Formula & System & Theory & Remark & Result \\
\hline
amorphous InGaZnO4 (cooled at 3 K/ps) & O atom (of a hydroxyl; neighbours Zn at 2.05 Å (which has 5 O), Zn at 2.08 Å (5 O), In at 2.34 Å (5 O); H at 0.973 Å; 0.97 Å from the defect) at interstitial H (charge +1; as a hydroxyl; nearest metals Zn at 2.5 Å, Zn at 2.6 Å, In at 2.7 Å, Zn at 2.9 Å and Zn at 3.0 Å), 1 eV broadening, energy scale calibrated to ZnO's measured peak & LAK with a full core hole on r2SCAN geometries & such values missed their lab check; a learned potential made the glass & X-ray absorption onset E_onset at the O K edge (0.25 Mb criterion) 533.26 eV; spectral centroid Ec of the oxygen K-edge absorption in the range 528 to 548 eV 539.11 eV; X-ray absorption peak energy Ep (O K edge, 1st of 2 peaks) 536.5 eV; energy of the 2nd of 2 peaks in the O K-edge XANES 544.6 eV \\
a-In–Ga–Zn–O with cation ratio In:Ga:Zn = 2:3:1 & O atom (neighbours Ga at 1.85 Å (which has 5 O), Ga at 2.02 Å (5 O), In at 2.09 Å (6 O)), non-defective cell, melt-quench realization 2, spectrum broadened by 1 eV, photon energies calibrated using the experimental ZnO peak & LAK with a full core hole on r2SCAN geometries & such values missed their lab check; a learned potential made the glass & X-ray absorption onset E_onset at the O K edge (0.25 Mb criterion) 531.70 eV; spectral centroid Ec of the oxygen K-edge absorption in the range 528 to 548 eV 538.66 eV; X-ray absorption peak energy Ep (O K edge, 1st of 4 peaks) 533.4 eV; energy of the 2nd of 4 peaks in the O K-edge XANES 536.3 eV; energy of the 3rd of 4 peaks in the O K-edge XAS spectrum 540.2 eV; energy of the 4th of 4 peaks in the oxygen K-edge X-ray absorption spectrum 543.1 eV \\
amorphous GaZnO_x (Ga/Zn = 5/1) & O atom (neighbours Ga at 1.81 Å (which has 4 O), Zn at 1.96 Å (4 O), Zn at 2.13 Å (6 O)), non-defective cell, melt-quench realization 5, spectrum broadened by 1 eV, photon energies calibrated using the experimental ZnO peak & LAK with a full core hole on r2SCAN geometries & such values missed their lab check; a learned potential made the glass & X-ray absorption onset E_onset at the O K edge (0.25 Mb criterion) 531.47 eV; spectral centroid Ec of the oxygen K-edge absorption in the range 528 to 548 eV 538.07 eV; X-ray absorption peak energy Ep (O K edge, 1st of 4 peaks) 533.8 eV; energy of the 2nd of 4 peaks in the O K-edge XANES 536.3 eV; energy of the 3rd of 4 peaks in the O K-edge XAS spectrum 539.8 eV; energy of the 4th of 4 peaks in the oxygen K-edge X-ray absorption spectrum 546.0 eV \\
a-In–Ga–Zn–O with cation ratio In:Ga:Zn = 2:1:3 & O atom (neighbours Zn at 1.91 Å (which has 4 O), Ga at 1.91 Å (4 O), Zn at 1.96 Å (4 O), In at 2.26 Å (6 O); 2.78 Å from the defect) at an O vacancy (charge 0; the missing O was bonded to 2 In and 1 Zn; nearest metals In at 2.0 Å, Zn at 2.3 Å, In at 2.6 Å, Zn at 2.6 Å and In at 3.0 Å), 1 eV broadening, energies calibrated against the measured ZnO peak & r2SCAN with half a core hole & such values missed their lab check; a learned potential made the glass; it may ionize in a larger cell & X-ray absorption onset E_onset at the O K edge (0.25 Mb criterion) 532.02 eV; spectral centroid Ec of the oxygen K-edge absorption in the range 528 to 548 eV 539.07 eV; X-ray absorption peak energy Ep (O K edge, 1st of 4 peaks) 535.0 eV; energy of the 2nd of 4 peaks in the O K-edge XANES 537.3 eV; energy of the 3rd of 4 peaks in the O K-edge XAS spectrum 539.1 eV; energy of the 4th of 4 peaks in the oxygen K-edge X-ray absorption spectrum 545.2 eV \\